formula	symmetry	case	functional	remark	result
ordered Si<sub>1.5</sub>Ge<sub>0.5</sub>C	Cm, monoclinic	(001) biaxial strain, ε = -2.4%	DFT (PBEsol)	doubtful	maximum first-shell C–neighbour separation r<sub>max</sub> 2.186 Å; strain component in the direction normal to (001) 2.579 %
SnSi<sub>5</sub>C<sub>6</sub>	Cm, monoclinic	-0.75% [001] uniaxial strain	DFT (PBE)	-	maximum first-shell C–neighbour separation r<sub>max</sub> 2.147 Å; average transverse strain 0.083 %
Hf<sub>3</sub>Zr<sub>3</sub>SiC<sub>2</sub>N<sub>3</sub>	Cm, monoclinic	(001) biaxial strain, ε = +1.6%	DFT (PBEsol)	-	maximum first-shell C–neighbour separation r<sub>max</sub> 2.394 Å; strain component in the direction normal to (001) -1.135 %
PbSi<sub>2</sub>C<sub>3</sub>	Imm2, orthorhombic	+0.8% [010] uniaxial strain	DFT (PBE)	-	maximum first-shell C–neighbour separation r<sub>max</sub> 1.947 Å; average transverse strain -0.142 %
Nb<sub>2</sub>CN	Imm2, orthorhombic	(010) biaxial strain, ε = +1.5%	DFT (PBE)	-	maximum first-shell C–neighbour separation r<sub>max</sub> 2.290 Å; strain component in the direction normal to (010) -0.429 %
Zr2TiVC4	Pmmm	+1% uniaxial strain along [100]	DFT (PBE)	-	maximum first-shell C–neighbour separation r<sub>max</sub> 2.298 Å; average transverse strain -0.208 %
CuC<sub>2</sub>N<sub>2</sub>S<sub>2</sub>	P-1, triclinic	(010) biaxial strain, ε = -1%	PBE+D3(BJ)	-	maximum first-shell C–neighbour separation r<sub>max</sub> 1.182 Å; strain component in the direction normal to (010) 0.380 %
Ta<sub>5</sub>NbC<sub>6</sub>	C2/m, monoclinic	+1.6% [100] uniaxial strain	r2SCAN meta-GGA	-	maximum first-shell C–neighbour separation r<sub>max</sub> 2.265 Å; average transverse strain -0.397 %
PbGeCO<sub>6</sub>	P2, monoclinic	under an applied pressure of 5 GPa	DFT (PBE)	-	maximum first-shell C–neighbour separation r<sub>max</sub> 1.395 Å; change in cell volume -7.610 %
TiSiC<sub>2</sub>	Cm, monoclinic	(001) biaxial strain, ε = +1.6%	DFT (PBE)	-	maximum first-shell C–neighbour separation r<sub>max</sub> 2.109 Å; strain component in the direction normal to (001) -1.181 %
GeSi8C3	Cm	+1% uniaxial strain along [001]	DFT (PBE)	-	maximum first-shell C–neighbour separation r<sub>max</sub> 2.008 Å
Hf2TiC3	P2/m	-1.2% biaxial strain in the (001) plane	DFT (PBEsol)	-	maximum first-shell C–neighbour separation r<sub>max</sub> 2.290 Å; strain component in the direction normal to (001) 0.704 %